* Ta5Cr4 [I4/mmm]: PET-OMat-S (machine-learned potential) incompressibility 208 GPa
* Ca2Ir3As4 [P4mm], ε_[001] = +1.5%, uniaxial: MS2 calculated band-gap energy 0.00 eV
* Y2TeS [R3m]: AM05 (remark: doubtful: it includes the strain energy of another functional's geometry) energy difference ΔE with respect to the P63/mmc phase 15.83 meV atom⁻¹
* Sr2TaPt4Si3 [P-4m2]: PBEsol (remark: without LO-TO splitting) top zone-centre optical mode 337 cm^-1
* Ti4AlC2N3 [R3m]: PBEsol calculated band-gap energy 0.00 eV
* Ti6NbAl5 [Cmmm], (010) plane strained biaxially by +1.6%: r2SCAN+SOC density of states within about 0.4 eV of the Fermi energy 0.802 states/eV per atom
* VO2 [Fm-3m], on the lattice of WO2: r2SCAN density of states within about 0.2 eV of the Fermi energy 0.796 states/eV per atom, mean Fermi speed 1.364 10⁵ m/s, spin polarization near EF 99.87 %, VRH shear modulus G 79.39 GPa, isotropic Young's modulus in the Voigt–Reuss–Hill (VRH) scheme 202.2 GPa, elastic stiffness coefficient c11 438.7 GPa
* SrPtPb [P-6m2]: PBEsol mean atomic volume 26.3 Å3/atom
* TiSn2S6 [P-31m]: HSE06 calculated band-gap energy 0.95 eV
* Sb5GaP5As [Pmm2]: PBEsol density of states within about 0.4 eV of the Fermi energy 0.384 states/eV per atom
* BiVF6 [R-3]: HSE06 (remark: doubtful: two programs disagree under PBEsol) mean atomic volume 17.3 Å3/atom
* Y4SSe5 [C2/m]: PBEsol formation energy per atom -1.85 eV/atom
* ScGe2SbTe5 [P3m1]: rev-vdW-DF2 (remark: doubtful: two programs disagree under rev-vdW-DF2) effective mass of electrons 0.24 m₀
* RbGeBi [P63mc], +5.4% shear strain between [1-100] and [0001]: PET-OMAD-S (machine-learned potential) strain energy 3.308 meV atom⁻¹, tangential stress 0.542 GPa
* Sr2Pd3ZnGa4 [P-4m2], at the lattice parameters of Sr2Au3ZnGa4: r2SCAN incompressibility 62 GPa
* SrRu2O6 [P-31m]: LAK mean atomic volume 13.9 Å3/atom